InLiO [P4/mmm, no. 123], at 7.5 GPa by PET-MAD-S 1.6 (machine-learned potential) => lowest q = 0 optical phonon frequency ν_opt (minus sign if imaginary) 142.7 cm^-1
ordered In0.5Al0.5Bi [Amm2, no. 38] by GGA-PBE => N(E) within ~0.2 eV of EF 0.387 states/eV per atom, mean Fermi velocity ⟨vF⟩ 8.834 10⁵ m/s